Simulation summary

Al at the coincidence interface of Rh(111) with N-terminated wurtzite AlN(000-1), substituting on the most open Rh site, one solute atom per 0.75 nm², matched at 4:3 surface cells, rotated by 30°, AlN strained by -0.1% and -0.1%
functional: r2SCAN meta-GGA
remark: not checked against measurements; an idealized interface, with no sites tried inside the AlN
E_seg relative to a substitutional site in bulk Rh (negative if bound): -0.25 eV

Ag at the Rh(111)/β-Si3N4(0001) coincidence interface, one solute per 1.56 nm² of interface, lattice-matched at 25:3 surface cells with a 30° twist, mismatch strain of 2% and 2% taken up by Si3N4
functional: r2SCAN meta-GGA
remark: not checked against measurements; an idealized interface, with no sites tried inside the Si3N4
energy change on moving the solute from a substitutional site in bulk Rh to the most stable segregation site: -1.00 eV

Cr at the coincidence interface of Rh(111) with Al-terminated α-Al2O3(0001), substituting for Rh 3.2 Å from the interface plane, one solute atom per 0.75 nm², matched at 3:1 surface cells, rotated by 30°, Al2O3 strained by -2.2% and -2.2%
functional: r2SCAN meta-GGA
remark: not checked against measurements; an idealized interface, with no sites tried inside the Al2O3; the cell's two interfaces act on each other across the thin layer; the host has moments that may be an artifact
E_seg relative to a substitutional site in bulk Rh (negative if bound): -0.27 eV

Rh (fcc) sigma-9 (114)[1-10] symmetric tilt boundary containing Ag, solute swapped for a Rh atom 3.4 Å from the plane of the boundary, one per 1.23 nm² of boundary area
functional: r2SCAN meta-GGA
remark: this method missed its lab check
E_seg relative to a substitutional site in bulk Rh (negative if bound): -0.11 eV